crystal; space group; case; theory; remark; result
MgHg2STe2; Cm; -; GGA-PBEsol; -; volume per atom 31 Å³/atom
Al1 Au1 S2; P42/m; neutral gold monovacancy (V_Au), calculated in a cell of 32 atoms; r2SCAN meta-GGA; -; "mean outward relaxation of the nearest neighbours around the defect -0.287 Å; maximum change in position of a host atom 0.287 Å"
As1 S1 U1; P4/nmm; neutral arsenic monovacancy (V_As), calculated in a cell of 24 atoms; HSE06 hybrid DFT; doubtful; net spin magnetic moment per cell 18.93 μB
Ge1 O2(001) surface; C2/m; d_slab = 10.5 Å; DFT-LDA; doubtful: it includes the strain energy of another functional's geometry; E_surf 0.8 J/m^2